Computed values

| Compound | Symmetry | Case | Theory | Result |
|---|---|---|---|---|
| Ti2Pt2Pd | P4/mbm | - | r²SCAN | D(E) averaged from about 0.4 eV below to about 0.4 eV above E_F 0.632 states/eV per atom |
| L12 Fe3Ga | Pm-3m | Mo substituting for Fe, 1 in 24 | HSE06 | D(E) averaged from about 0.4 eV below to about 0.4 eV above E_F 0.401 states/eV per atom; spin polarisation near the Fermi level -37.73 %; net spin magnetisation per cell 60.48 μ_B; maximum local spin moment 2.893 μ_B |